Simulation summary

r2SCAN+D3(BJ) predicts that SnLa₂I₂ (P3̄m1) has a directionally averaged hole effective mass (harmonic mean) of 0.755 mₑ.
WC gives CsICl₆ (R3̄m) a directionally averaged hole effective mass (harmonic mean) of 1.230 mₑ.
r2SCAN+D4 gives AgBi2O3F (P21/m) a directionally averaged hole effective mass (harmonic mean) of 1.064 mₑ.
WC gives ordered Na₀.₅Li₀.₅O (P6₃/mmc) a directionally averaged hole effective mass (harmonic mean) of 1.406 mₑ.
AM05 predicts that AlScY₄O₉ (P2₁/c) (remark: doubtful) has a directionally averaged hole effective mass (harmonic mean) of 4.496 mₑ.
DFT (LDA) predicts that calcium zirconate (CaZrO₃) (R3̄) (remark: doubtful) has a directionally averaged hole effective mass (harmonic mean) of 2.487 mₑ.
DFT (r2SCAN) predicts that AgSbS2 (Pnma) has a directionally averaged hole effective mass (harmonic mean) of 1.412 mₑ.
DFT (r2SCAN) predicts that Cs₂O₈IBr (I4̄m2) (remark: doubtful: two programs disagree under PBEsol) has a directionally averaged hole effective mass (harmonic mean) of 5.035 mₑ.
SCAN predicts that Al₂MgSe₂S₂ (C2) has a directionally averaged hole effective mass (harmonic mean) of 1.329 mₑ.
DFT (r2SCAN) gives Sc2Ag2CrW3O16 (P-4m2) a directionally averaged hole effective mass (harmonic mean) of 2.023 mₑ.
DFT-PBEsol predicts that Ga₅P₂As₂Sb (Cm) has a directionally averaged hole effective mass (harmonic mean) of 0.104 mₑ.
rVV10 gives a sheet of UO2F2 (R-3m) (4 layers) a directionally averaged hole effective mass (harmonic mean) of 7.024 mₑ.
DFT (r2SCAN) predicts that SnCs₂Br₄I₂ (I4/mmm) (remark: doubtful) has a directionally averaged hole effective mass (harmonic mean) of 1.038 mₑ.
DFT (r2SCAN) gives Hg₂Cs₂Br₂I₃Cl (Pm) (remark: doubtful) a directionally averaged hole effective mass (harmonic mean) of 1.940 mₑ.
DFT (r2SCAN) predicts that ordered Ba₀.₇₅Sr₀.₂₅Po (Pm3̄m) has a directionally averaged hole effective mass (harmonic mean) of 0.331 mₑ, a Hill shear modulus of 16.83 GPa, a Hill Young's modulus E_H of 42.19 GPa, an alloy formation enthalpy from the Fm3̄m parent compounds BaPo and SrPo of 14.45 meV atom⁻¹, a Poisson's ratio (Voigt–Reuss–Hill average) of 0.253 and a longitudinal wave speed c_L in a polycrystal of 2.880 km/s.
BEEF-vdW gives ZnHgCdS₃ (P2₁) a directionally averaged hole effective mass (harmonic mean) of 0.296 mₑ.